Computed values

Ti3Mn3Te2O16 (Cm) by r2SCAN+U -> b-axis hole effective mass 3.4 m_0, effective mass of holes in the a direction 4.5 m_0
Ga2BaTe4 (I422) by r2SCAN+rVV10 -> hole effective mass mh* in the (001) plane 0.93 m_0, mh* along c 0.37 m_0
BiPbLiF8 (I-4) by DFT-r2SCAN -> hole effective mass mh* in the (001) plane 9.2 m_0, mh* along c 1.7 m_0
KCa(NH2)3 (P21/c) by DFT-r2SCAN -> mh* along c 0.87 m_0, b-axis hole effective mass 5.8 m_0, effective hole mass mh along the reciprocal axis a* 17 m_0
Ag2SiTe3 (P21/c) by r2SCAN+rVV10 -> mh* at 20° from [10−1] 0.32 m_0, b-axis hole effective mass 1.7 m_0, mh* at 21° from [101] 1.8 m_0
CsPbYCl6 (P312) by r2SCAN+rVV10 -> hole effective mass mh* in the (001) plane 6.9 m_0, mh* along c 23 m_0
AgAsOF4 (P21/c) by DFT-r2SCAN -> b-axis hole effective mass 5.2 m_0, effective mass of holes in the a direction 10 m_0
Pu2CdMgO8 (Cmmm) by DFT-r2SCAN -> mh* along c 1.4 m_0, b-axis hole effective mass 23 m_0, effective mass of holes in the a direction 24 m_0
CsAtCl2 (R-3m) by r2SCAN+rVV10 -> hole effective mass mh* in the (001) plane 2.0 m_0, mh* along c 0.85 m_0
GaCuTeSe (I212121) by r2SCAN+rVV10 -> mh* along c 0.55 m_0, effective mass of holes in the a direction 0.56 m_0, b-axis hole effective mass 0.57 m_0
HfCs2Te3O12 (R-3m) by DFT-r2SCAN -> hole effective mass mh* in the (001) plane 5.9 m_0, mh* along c 1.5 m_0
Ca2GeBr6 (P-31m) by r2SCAN+rVV10 -> hole effective mass mh* in the (001) plane 1.8 m_0, mh* along c 1.0 m_0
C26H24Cd2N6O14 (P-1) by r2SCAN+rVV10 -> effective mass of holes in the a direction 10 m_0
C24H32CuN8O4S2 (P-1) by r2SCAN+rVV10 -> mh* along c 4.3 m_0, hole effective mass mh* at 14° from the b* axis 40 m_0
C2H5FeN2O2S (P21/c) by r2SCAN+rVV10 -> effective mass of holes in the a direction 2.5 m_0, b-axis hole effective mass 12 m_0, out-of-plane hole effective mass (⊥ ab) 16 m_0
Sn2NaRbBr6 (R3) by r2SCAN+rVV10 -> hole effective mass mh* in the (001) plane 0.33 m_0, mh* along c 0.32 m_0